Crystal & Theory & Remark & Base-10 logarithm of the forward reaction rate constant in s⁻¹ at 200 °C & Base-10 logarithm of the forward reaction rate constant in s⁻¹ at 300 °C & Base-10 logarithm of the forward reaction rate constant in s⁻¹ at 400 °C & log10 of the reverse rate coefficient in s⁻¹ per surface site at 300 °C, for unit coverages of the reacting species \\
\hline
decomposition of surface-bound CHOH to surface-bound CH and OH on silicon-terminated C54-TiSi2(111) & harmonic transition-state theory on optB88-vdW//rev-vdW-DF2 & the same calculation in rev-vdW-DF2 missed its lab check on barriers & 10.2 & 10.7 & 11.1 & -3.7 \\